Calculated properties

At the r²SCAN level, LaHO2 (P21/m) shows a shear modulus (VRH average) of 39.92 GPa, an E_VRH of 104.7 GPa, a νH of 0.311, a longitudinal acoustic velocity (polycrystalline average) of 5.227 km/s, an isotropic aggregate VS of 2.735 km/s and a Debye temperature from elastic constants of 383.8 K.
According to r2SCAN+D4, substitutional silicon on the carbon site (Si_C) in KC (No. 142) (sublattice concentration 1/16) has an energy of substitution of 1.70 eV.
According to TASK, the (001) surface of KAl₂NbO₆ (No. 15) (11.3 Å thick layer) has an ionisation energy of 5.79 eV.
According to HSE06, the (001) surface of lithium cadmium borate (No. 2) (11.0 Å thick layer) has a surface formation energy of 0.30 J/m2.
According to r²SCAN, the (001) surface of TaVSi (Pnma) (3.9 Å film) has a workfunction of 4.56 eV.
At the r²SCAN level, Hf₃Co₂Au₃ (No. 189) shows a density of electronic states g(E) within roughly 0.4 eV on either side of the Fermi level of 0.597 states/eV per atom.
At the PET-OMat-S (machine-learned potential) level, a neutral vacancy on the nickel sublattice (V_Ni) (site 2 of 2) in CoPtNi₆ (No. 187) (24-atom simulation cell, with respect to the elemental phases) shows an E_form of 1.36 eV.
At the r²SCAN level, the (100) surface of Li₂MnTeO₆ (No. 5) (7.1 Å thick layer) shows a surface formation energy of 1.34 J/m2.
At the PBEsol level, Hg₂AlGa₃Se₄ (No. 8) shows a harmonic mean of the directional hole effective masses of 0.385 m0, a shear modulus (VRH average) of 9.82 GPa, an E_VRH of 25.29 GPa, a max. Γ phonon freq. (computed cell) of 397.0 cm^-1, an enthalpy of mixing ΔH_mix from the C2/m end members HgGa₂Se₂ and HgAl₂Se₂ of -5.441 meV per atom and a νH of 0.288.
According to PBEsol, La₂Cu₃GaGe₄ (No. 115) has a density of electronic states g(E) within roughly 0.4 eV on either side of the Fermi level of 0.276 states/eV per atom.
According to r2SCAN+rVV10, a 2D slab of ordered MgBr₀.₅I₁.₅ (No. 6) (number of layers: 1) (remark: doubtful) has an electron effective mass of 0.41 m0.
At the LDA level, Cs₂AgGaCl₆ (No. 225) shows a calculated Eg^dir of 0.774 eV.
According to EV93, substitutional manganese on the copper site (Mn_Cu) in Sr₂Cu₂CoO₂Se₂ (No. 139) (sublattice concentration 1/8) has a density of electronic states g(E) within roughly 0.4 eV on either side of the Fermi level of 0.301 states/eV per atom, a spin polarisation near the Fermi level of -77.13 %, a net spin magnetic moment per cell of 12.9 μB and a maximum spin magnetic moment on a single atom of 3.931 μB.
At the r2SCAN+rVV10 level, the (110) surface of Ti₂Ni (No. 139) (12.6 Å thick layer) shows a density of electronic states g(E) within roughly 0.2 eV on either side of the Fermi level of 0.908 states/eV per atom.
According to PBEsol+SOC, substitutional lutetium on the vanadium site (Lu_V) in AlB2-type vanadium diboride (No. 191) (sublattice concentration 1/8) has a density of electronic states g(E) within roughly 0.4 eV on either side of the Fermi level of 0.378 states/eV per atom.
According to vdW-DF-cx, Sc substituting for Fe in LiLa2FeO6 (R-3) (1 in 4) (remark: not the ground state; doubtful: it includes the strain energy of another functional's geometry) has an energy of substitution of -1.48 eV.
At the PBEsol level, LaTiGe (No. 129) shows a calculated VBM–CBM gap of 0.00 eV.
According to rev-vdW-DF2, a 2D slab of ordered HfS₀.₅Se₁.₅ has a CBM depth below vacuum of 5.19 eV.
According to rSCAN, the (001) surface of Ca₃TaN₃ (No. 63) (12.7 Å thick layer) (remark: doubtful: it includes the strain energy of another functional's geometry) has a surface formation energy of 0.85 J/m2.
According to LDA, Pb substituting for Sn (3-fold site) in Y3Co2Sn3 (P-1) (1 in 12) has a density of electronic states g(E) within roughly 0.4 eV on either side of the Fermi level of 0.693 states/eV per atom.
According to vdW-DF2, a neutral Ni-on-Al antisite (next to 6 Al, 4 Cu and 4 Ni) in CoNi2CuAl4 (P4mm) (32-atom cell) has a density of electronic states g(E) within roughly 0.4 eV on either side of the Fermi level of 0.437 states/eV per atom, a spin polarisation near the Fermi level of 5.00 % and a maximum spin magnetic moment on a single atom of 0.428 μB.
According to PBEsol, substitutional gallium on the tin site (Ga_Sn) (site 1 of 2) in a sheet of Sn₃Se₄ (sublattice concentration 1/12) has a workfunction of 5.05 eV.
According to HSE06, Pt₂Co₃Ni₂Al₇ (No. 10) has a calculated VBM–CBM gap of 0.00 eV.
According to r²SCAN, a (100)-oriented slab of Rh₅Ge₃ (around 14 angstroms thick, outermost rhodium swapped out for platinum) has a workfunction of 4.89 eV.